Calculated properties

Task: estimate the r2SCAN+rVV10 with HSE06 band edges result for H$_{i}$ in Cd$_4$Te$_3$S (#25) (in the growth that favours it most).
Answer: midgap formation energy 1.40 eV

Q: What does HSE06 give for the (010) surface of C16H12CdN10S2 (P-1) (ending in H over H and C, from the bulk band edges)?
A: The electron affinity is 1.75 eV.

Task: estimate the r2SCAN result for the H$_{i}$–O$_{i}$ center in zinc blende SiGe (an ordered alloy).
Answer: transition level (+/−) above E$_v$ 0.38 eV

Task: estimate the r2SCAN result for a dilute Al solute in Nb5Te4 (I4/m) (remark: it replaces Te; with a chemical potential of -1.03 eV for the replaced atom).
Answer: solution enthalpy referenced to the pure solute element -0.14 eV